Simulation summary

| compound | space group | case | method | result |
|---|---|---|---|---|
| Nb2W2CN3 | P3m1 | - | optPBE-vdW | density of states within about 0.2 eV of the Fermi level 0.265 states/eV per atom |
| Ru3HfN4 | No. 221 | - | SOGGA | density of states within about 0.2 eV of the Fermi level 0.888 states/eV per atom; spin polarisation near the Fermi level -5.05 %; elastic constant C11 588.4 GPa; elastic constant C12 194.4 GPa; elastic constant C44 -3.52 GPa; largest spin moment on one atom 0.666 μB |
| Ge3S4Te2 | No. 164 | in the unit cell of Hf3S4Te2 | DFT-LDA | density of states within about 0.2 eV of the Fermi level 0.504 states/eV per atom |
| Al2RuGa3 | R-3m | - | mBEEF | density of states within about 0.2 eV of the Fermi level 0.466 states/eV per atom |
| Pd2ScAg2 | No. 12 | - | WC | density of states within about 0.2 eV of the Fermi level 0.507 states/eV per atom |
| GaCo3Mn2 | No. 65 | - | DFT (PBEsol) | density of states within about 0.2 eV of the Fermi level 0.494 states/eV per atom; spin polarisation near the Fermi level 76.94 %; shear modulus (Hill average) 106.8 GPa; Young's modulus (Hill average) 276.1 GPa; largest spin moment on one atom 2.654 μB; Poisson's ratio (Hill average) 0.293 |
| NiFeTi4 | No. 123 | - | DFT (PBEsol) | density of states within about 0.2 eV of the Fermi level 0.895 states/eV per atom; shear modulus (Hill average) 70.31 GPa; Young's modulus (Hill average) 184.0 GPa; elastic constant C11 281.2 GPa; elastic constant C12 96.12 GPa; elastic constant C13 118.0 GPa |
| PtLa2Se | No. 123 | - | mBEEF | density of states within about 0.2 eV of the Fermi level 0.944 states/eV per atom; mean Fermi velocity 4.183 10⁵ m/s |